Simulation summary

HISS gives a Si dangling bond (backed by two O and one Si) with added O near the interface of SiO2 on Si(001) (model 2) (0.9 Å into the amorphous SiO2 from interface 1) (remark: one site in one model; the defect moves or rebonds away from this site; the site was built around H, so may be tight; a lower structure may be missing; the passivant also bonds to other atoms; not checked against measurements) an energy of the passivation reaction with respect to free O2 molecules, for a Fermi level at the center of the Si bandgap (negative values exothermic) of -3.04 eV and a passivation energy E_pass (H2O in, H2 out, negative = exothermic) at midgap Fermi level of Si of -0.29 eV.